We ran DFT (PBEsol) on orthorhombic Zr3SiN (space group Cmcm, orthorhombic) and found that its mean density of states in a window of roughly ±0.2 eV centred on EF is 0.451 states/eV per atom, its polycrystalline shear modulus in the Voigt-Reuss-Hill approximation is 102.7 GPa, its E_VRH is 257.3 GPa, its Poisson's ratio νH in the Hill approximation is 0.253, its longitudinal wave velocity of the polycrystalline aggregate is 6.924 km s⁻¹ and its speed of sound (shear waves, polycrystal) is 3.983 km s⁻¹.